Computed values

Task: estimate the DFT (PBEsol) result for PbHfSe3 (space group P-1).
Answer: formation energy per atom -0.88 eV per atom

Q: What does hybrid DFT (HSE06) give for Au5SiP (space group P4/mmm)?
A: The formation energy per atom is 0.24 eV per atom.

Task: estimate the DFT (PBEsol) result for MgPb2SnTe2S2 (space group P2/m).
Answer: formation energy per atom -0.50 eV per atom

Task: estimate the r2SCAN+D3(BJ) result for Ca4BiTeSBr (space group I-4m2).
Answer: formation energy per atom -1.88 eV per atom

Task: estimate the DFT-LDA result for VW2B2 (space group P4/mbm).
Answer: formation energy per atom -0.56 eV per atom

Task: estimate the r2SCAN+rVV10 result for MgScCuSn (space group F-43m).
Answer: formation energy per atom -0.29 eV per atom

Task: estimate the DFT (r2SCAN) result for HfAuAl (space group P-62m).
Answer: formation energy per atom -0.64 eV per atom

Task: estimate the rev-vdW-DF2 result for Mg2Hf2Zr (space group I4/mmm) (remark: doubtful: it includes the strain energy of another functional's geometry).
Answer: formation energy per atom 0.03 eV per atom

Q: What does r2SCAN+D3(BJ) give for CaY2SnO6 (space group R3)?
A: The formation energy per atom is -3.19 eV per atom.

Task: estimate the DFT (PBEsol) result for Pb2CGe (space group R3m).
Answer: formation energy per atom 1.02 eV per atom

Q: What does vdW-DF-C09 give for LaAu4 (space group I4/mmm)?
A: The formation energy per atom is -0.51 eV per atom.

Task: estimate the TPSS result for CsBrI2 (space group R-3m).
Answer: formation energy per atom -0.92 eV per atom